{"compound": "La2InCd", "space_group": "P4/mmm", "method": "PBEsol", "density of states within about 0.2 eV of the Fermi level [states/eV per atom]": 1.132, "mean Fermi velocity [10⁵ m/s]": 2.649, "shear modulus (Hill average) [GPa]": 17.61, "Young's modulus (Hill average) [GPa]": 47.29, "elastic constant C11 [GPa]": 57.28, "elastic constant C12 [GPa]": 42.94}
{"compound": "PtWZr6", "space_group": "I4/mmm, No. 139", "system": "[110] axis strained uniaxially by -2.4%", "method": "vdW-DF-cx", "density of states within about 0.2 eV of the Fermi level [states/eV per atom]": 1.130}
{"compound": "Zn2AgAu2Ba", "space_group": "P-3m1, No. 164", "method": "WC", "density of states within about 0.2 eV of the Fermi level [states/eV per atom]": 0.292}
{"compound": "Al2Rh6B", "space_group": "Fm-3m, No. 225", "method": "PBEsol", "density of states within about 0.2 eV of the Fermi level [states/eV per atom]": 0.721, "shear modulus (Hill average) [GPa]": 107.9, "Young's modulus (Hill average) [GPa]": 281.5, "elastic constant C11 [GPa]": 357.6, "elastic constant C12 [GPa]": 181.8, "elastic constant C44 [GPa]": 123.7}
{"compound": "MgSc2Pd3", "space_group": "P4/mmm", "method": "AM05", "remark": "doubtful", "density of states within about 0.2 eV of the Fermi level [states/eV per atom]": 0.491}
{"compound": "InAuTe4", "space_group": "C2/m, No. 12", "system": "(001) in-plane biaxial strain of +1.5%", "method": "PBEsol", "density of states within about 0.2 eV of the Fermi level [states/eV per atom]": 0.552, "energy relative to the unstrained cell [meV/atom]": 5.211, "mean in-plane stress, positive in tension [GPa]": 1.988}
{"compound": "MnP-type NiSi", "space_group": "Pnma", "method": "r2SCAN", "density of states within about 0.2 eV of the Fermi level [states/eV per atom]": 0.259}
{"compound": "Co2AlGe2", "space_group": "P-3m1", "system": "-1% biaxial strain in the (0001) plane", "method": "HSE06", "density of states within about 0.2 eV of the Fermi level [states/eV per atom]": 0.249, "energy relative to the unstrained cell [meV/atom]": 1.846, "mean in-plane stress, positive in tension [GPa]": -2.529}
{"compound": "InNi2Nb", "space_group": "P4/mmm, No. 123", "method": "LDA", "density of states within about 0.2 eV of the Fermi level [states/eV per atom]": 0.764, "mean Fermi velocity [10⁵ m/s]": 3.001}
{"compound": "Fe5Hf", "space_group": "F-43m, No. 216", "method": "optPBE-vdW", "density of states within about 0.2 eV of the Fermi level [states/eV per atom]": 0.823, "spin polarisation near the Fermi level [%]": -22.69, "largest spin moment on one atom [μB]": 2.805}
{"compound": "Al2AgZr", "space_group": "P4/mmm, No. 123", "method": "optB88-vdW", "density of states within about 0.2 eV of the Fermi level [states/eV per atom]": 0.392, "mean Fermi velocity [10⁵ m/s]": 5.650}
{"compound": "IrCuGaAl", "space_group": "Cmme", "method": "optB88-vdW", "density of states within about 0.2 eV of the Fermi level [states/eV per atom]": 0.094}
{"compound": "Cu3P2", "space_group": "P-4m2", "method": "LDA", "density of states within about 0.2 eV of the Fermi level [states/eV per atom]": 0.398}
{"compound": "AlPt4Ba", "space_group": "F-43m, No. 216", "method": "optB86b-vdW", "density of states within about 0.2 eV of the Fermi level [states/eV per atom]": 0.321}
{"compound": "AlZr2Mg2", "space_group": "I4/mmm, No. 139", "method": "r2SCAN+rVV10+SOC", "density of states within about 0.2 eV of the Fermi level [states/eV per atom]": 0.596}
{"compound": "Hf2ZrN", "space_group": "Cmmm", "method": "r2SCAN", "density of states within about 0.2 eV of the Fermi level [states/eV per atom]": 0.417, "mean Fermi velocity [10⁵ m/s]": 4.273}
{"compound": "Si4C3Ge", "space_group": "P-43m, No. 215", "system": "+3% (001) biaxial strain, out-of-plane dimension fixed", "method": "PBEsol+D3(BJ)", "remark": "doubtful: the k-mesh, or the interpolation on it, may be too coarse", "density of states within about 0.2 eV of the Fermi level [states/eV per atom]": 0.138}
{"compound": "Ag2Mg2Ca", "space_group": "I4/mmm, No. 139", "method": "MS0", "density of states within about 0.2 eV of the Fermi level [states/eV per atom]": 0.453}
{"compound": "ThSi2-type YSi2", "space_group": "I41/amd", "system": "+3% biaxial strain in the (110) plane", "method": "r2SCAN+SOC", "density of states within about 0.2 eV of the Fermi level [states/eV per atom]": 0.385, "energy relative to the unstrained cell [meV/atom]": 17.64, "mean in-plane stress, positive in tension [GPa]": 4.676}
{"compound": "Bi2SnZn", "space_group": "I-42d, No. 122", "system": "[001] axis strained uniaxially by +0.75%", "method": "PBEsol", "density of states within about 0.2 eV of the Fermi level [states/eV per atom]": 0.106, "energy relative to the unstrained cell [meV/atom]": 0.190, "uniaxial stress, positive in tension [GPa]": 0.230}
{"compound": "ZnCo4Nb3", "space_group": "R-3m, No. 166", "method": "r2SCAN+rVV10", "density of states within about 0.2 eV of the Fermi level [states/eV per atom]": 0.460, "spin polarisation near the Fermi level [%]": 88.85, "largest spin moment on one atom [μB]": 1.522}
{"compound": "AlLaSn", "space_group": "P63/mmc", "method": "HSE06", "remark": "doubtful", "density of states within about 0.2 eV of the Fermi level [states/eV per atom]": 0.141}
{"compound": "InOs2Ta", "space_group": "Fm-3m, No. 225", "method": "OFR2", "density of states within about 0.2 eV of the Fermi level [states/eV per atom]": 0.045}
{"compound": "LaAl2SiSn", "space_group": "P3m1, No. 156", "method": "PBEsol", "density of states within about 0.2 eV of the Fermi level [states/eV per atom]": 0.399, "shear modulus (Hill average) [GPa]": 26.38, "Young's modulus (Hill average) [GPa]": 69.95, "elastic constant C11 [GPa]": 101.3, "elastic constant C12 [GPa]": 42.17, "elastic constant C13 [GPa]": 53.20}